Relaxed structures from a DFT study of the reaction Si2Cl6* → SiCl2SiCl3* + Cl* on Si-terminated CoSi2(111) precovered with 3.4 (Cp) per nm²

They can include metastable forms and reference structures, such as a clean host or a free molecule. Learned potentials proposed many of the starting structures, and made any amorphous part.

A slab (C25Co48H25Si96), relaxed in rev-vdW-DF2 with the first 72 atoms held:
194
Lattice="13.1029 0 0 -6.5515 11.3475 0 0 0 32.5" pbc="T T F"
Si 4.368 0 6
Si 10.919 0 6
Si 1.092 1.891 6
Si 7.643 1.891 6
Si -2.184 3.783 6
Si 4.368 3.783 6
Si 1.092 5.674 6
Si 7.643 5.674 6
Si -2.184 7.565 6
Si 4.368 7.565 6
Si -5.46 9.456 6
Si 1.092 9.456 6
Co 2.184 0 6.772
Co 8.735 0 6.772
Co -1.092 1.891 6.772
Co 5.46 1.891 6.772
Co 2.184 3.783 6.772
Co 8.735 3.783 6.772
Co -1.092 5.674 6.772
Co 5.459 5.674 6.772
Co -4.368 7.565 6.772
Co 2.184 7.565 6.772
Co -1.092 9.456 6.772
Co 5.459 9.456 6.772
Si 0 0 7.544
Si 6.551 0 7.544
Si 3.276 1.891 7.544
Si 9.827 1.891 7.544
Si 0 3.783 7.544
Si 6.551 3.783 7.544
Si -3.276 5.674 7.544
Si 3.276 5.674 7.544
Si 0 7.565 7.544
Si 6.551 7.565 7.544
Si -3.276 9.456 7.544
Si 3.276 9.456 7.544
Si 2.184 0 9.088
Si 8.735 0 9.088
Si -1.092 1.891 9.088
Si 5.46 1.891 9.088
Si 2.184 3.783 9.088
Si 8.735 3.783 9.088
Si -1.092 5.674 9.088
Si 5.459 5.674 9.088
Si -4.368 7.565 9.088
Si 2.184 7.565 9.088
Si -1.092 9.456 9.088
Si 5.459 9.456 9.088
Co 0 0 9.861
Co 6.551 0 9.861
Co 3.276 1.891 9.861
Co 9.827 1.891 9.861
Co 0 3.783 9.861
Co 6.551 3.783 9.861
Co -3.276 5.674 9.861
Co 3.276 5.674 9.861
Co 0 7.565 9.861
Co 6.551 7.565 9.861
Co -3.276 9.456 9.861
Co 3.276 9.456 9.861
Si 4.368 0 10.633
Si 10.919 0 10.633
Si 1.092 1.891 10.633
Si 7.643 1.891 10.633
Si -2.184 3.783 10.633
Si 4.368 3.783 10.633
Si 1.092 5.674 10.633
Si 7.643 5.674 10.633
Si -2.184 7.565 10.633
Si 4.368 7.565 10.633
Si -5.46 9.456 10.633
Si 1.092 9.456 10.633
Si 6.474 -0.001 12.178
Si 13.013 0.013 12.172
Si 3.308 1.896 12.178
Si 9.856 1.885 12.177
Si -0.077 3.78 12.179
Si 6.463 3.765 12.172
Si -3.221 5.637 12.167
Si 3.335 5.66 12.193
Si -0.057 7.561 12.172
Si 6.447 7.561 12.161
Si -3.217 9.489 12.168
Si 3.331 9.464 12.19
Co 7.593 5.655 12.846
Co 7.596 9.471 12.839
Co 1.046 1.893 12.89
Co 7.597 1.887 12.894
Co 1.077 5.666 12.869
Co 1.072 9.459 12.869
Co -2.193 7.561 13.077
Co 4.362 0.027 13.2
Co 10.917 0.024 13.193
Co 4.37 3.754 13.203
Co 10.914 3.755 13.196
Co 4.357 7.563 13.184
Si 8.665 7.564 13.313
Si 2.116 0.003 13.486
Si 8.676 0.003 13.527
Si 2.126 3.778 13.531
Si 8.669 3.778 13.495
Si 2.129 7.565 13.508
Si -1.017 5.665 13.774
Si 5.528 5.669 13.805
Si -1.02 9.461 13.773
Si 5.531 9.458 13.796
Si -1.003 1.89 13.875
Si 5.55 1.888 13.877
Si 7.942 5.7 15.119
Si -5.15 9.422 15.109
Si 1.315 1.875 15.187
Si 7.866 1.893 15.193
Si 1.41 5.681 15.169
Si 1.406 9.448 15.171
Co -3.9 7.561 15.387
Si -1.711 7.559 15.4
Si 4.804 0.023 15.512
Si 11.355 0.001 15.493
Si -1.758 3.755 15.509
Si 4.8 3.761 15.504
Si 4.794 7.561 15.537
Co 9.115 0.019 15.727
Co 2.556 3.747 15.735
Co 9.122 3.788 15.672
Co 2.567 7.572 15.694
Co -3.972 11.337 15.658
Co -0.686 5.659 16.096
Co 5.885 5.676 16.107
Co 5.902 9.441 16.091
Co -0.69 9.465 16.092
Co -0.677 1.869 16.401
Co 5.885 1.91 16.432
Si 0.504 3.822 16.631
Si 7.119 3.878 16.634
Si -3.042 5.746 16.62
Si 0.47 7.564 16.642
Si -3.043 9.382 16.615
Si -5.982 11.244 16.621
Si 0.52 11.3 16.649
Si 3.497 1.858 16.658
Si 10.046 1.906 16.653
Si 3.557 5.635 16.708
Si 7.208 7.566 16.668
Si 3.597 9.476 16.719
C 11.716 1.378 18.338
C 8.315 7.559 18.258
C 5.133 2.413 18.377
C 9.28 6.34 18.372
C -3.83 8.784 18.365
H 11.912 0.321 18.5
H 5.288 3.481 18.531
C 3.779 1.802 18.596
C 10.338 1.916 18.593
C -0.443 2.416 18.625
H 2.632 6.703 18.631
C 6.116 1.412 18.668
C 3.302 5.824 18.673
H 3.56 8.182 18.702
C 3.452 9.276 18.674
H 8.773 5.461 18.795
H -4.343 9.663 18.781
H 7.149 1.647 18.93
H 0.593 2.203 18.898
H 1.185 9.409 18.882
H 5.352 6.78 19.03
H 9.621 1.251 19.089
H 3.03 2.421 19.098
C 5.406 0.248 19.193
C 4.064 0.474 19.154
C 10.574 3.25 19.163
C -1.199 3.542 19.172
C -2.699 6.892 19.174
H 7.691 7.561 19.176
C -2.703 8.244 19.17
H 1.637 4.426 19.33
C 2.159 9.694 19.279
C 4.597 6.074 19.369
H 9.777 3.91 19.498
H -0.749 4.478 19.5
C 2.644 4.797 19.516
H 5.546 9.687 19.47
H -0.654 10.685 19.532
H -3.259 11.125 19.471
H -1.924 6.279 19.633
H -1.93 8.866 19.624
C 4.474 9.852 19.587
C 2.411 10.438 20.394
C 4.681 5.256 20.457
C 3.455 4.487 20.565
C 3.848 10.524 20.593
H 5.523 5.194 21.146
H 1.663 10.884 21.052
H 3.234 3.777 21.362
H 4.334 11.041 21.42
